r2SCAN shifted to the HSE06 gap gives Nd3NiGaS7 (#173) a static refractive index n(0) of 2.48, an ε_inf of 6.17, a n(589 nm) of 2.61, a double refraction at long wavelengths of 0.027, an optical birefringence at 589 nm of 0.052 and an Abbe number V_d of 14.